DFT results

Within LAK + Landauer transport, H at the Σ13(431)[-111] symmetric tilt GB in bcc Mo (interstitial solute, areal density 0.99 nm⁻²) (remark: the same calculation in r2SCAN missed its lab check on pure metals' clean boundaries; may not be converged) is found to have an increase in resistance-area product over the clean boundary of -0.021 fΩ m², a resistance-area product of 0.841 fΩ m², an electron reflection coefficient R (mean) of 49.0 % and a Landauer conductance divided by cross-sectional area of 0.5818 ×10¹⁵ S/m².

Within PBEsol ΔSCF on r2SCAN geometries, C(i) in wurtzite AlN (charge +2, atom: C with 1 N at 1.19 Å and 1 Al at 1.92 Å, part of the defect) (remark: such values missed their lab check) is found to have a C 1s XPS chemical shift vs. C on the N site (q = -1) of 7.31 eV.

Within DFT (PBEsol), Sc on W's site at the 1/2⟨111⟩ screw dislocation in W (Im-3m) (Burgers vector 1/2⟨111⟩, line along ⟨111⟩, one defect per 8.2 Å of line) is found to have a Sc nearest-neighbour distance at the dislocation core of 2.71 Å, a Löwdin atomic charge of Sc at the dislocation core of 0.17 e, a distance r from the core center, most stable site of 1.5 Å and a ΔV/V (Voronoi) of its most favorable site in the clean core of 3.4 %.

Within r2SCAN+rVV10//rev-vdW-DF2, RhCl(PF3)2 adsorbed on Rh(111) precovered with 12.7 H per nm² (1.57 nm² cell) (remark: the same calculation in rev-vdW-DF2 missed its lab check on clean surfaces; the slab's lower magnetic state isn't used) is found to have an Ead (negative = bound) of -3.30 eV.

Within DLPNO-CCSD(T)/CBS//B3LYP-D4 plus ωB97M-V/SMD solvation, the aqueous cleavage of the Si-Si bond of SiH(OH)2-SiH3 (a cluster model of silicon) by water (3 further explicit waters, in pure water, an alternative to the lowest path found, associative path) (remark: this method missed its lab check) is found to have an overall free-energy barrier ΔG‡ (25 °C, largest climb from the reactants or any earlier minimum) of 111.6 kJ mol⁻¹.

Within ωB97X-D3(BJ), gaseous MoCp(CO)(NO)⁻ (doublet, anion of: carbonyl(cyclopentadienyl)(nitrosyl)molybdenum) is found to have a Mo Hirshfeld charge of 0.27 e, a net Hirshfeld charge on the C₅H₅ ligand of -0.41 e, a Hirshfeld fragment charge of CO of -0.35 e, a Hirshfeld charge on the nitrosyl ligand of -0.50 e, a Hirshfeld Nα − Nβ for the Mo atom of 0.97 and a Hirshfeld spin on Cp of 0.14.

Within DD-PBE0 on HSE06 geometries, Ta(Hf) in m-HfO2 (charge 0, spin 1/2, about C1 symmetry, nucleus: O with 1 Ta at 2.15 Å and 3 Hf at 2.15 to 2.24 Å, 2.15 Å from the atom with the most spin) is found to have a ¹⁷O isotropic hyperfine coupling constant of 0.94 MHz, an electron–nuclear dipolar coupling constant T for ¹⁷O (A∥ = A_iso + 2T) of -3.81 MHz and a local spin population from Voronoi analysis of 0.038 electrons.

Ni2CaGe2 (No. 139) was studied in LAK (remark: not checked against measurements), where its product of bulk resistivity and electron mean free path for current along a, with constant mean free path equals 9.05 ×10⁻¹⁶ Ω m², its c-axis ρ₀λ figure of merit in the constant-mean-free-path approximation equals 11.7 ×10⁻¹⁶ Ω m² and its direction-averaged ρ₀λ product (constant mean free path approximation) equals 9.78 ×10⁻¹⁶ Ω m².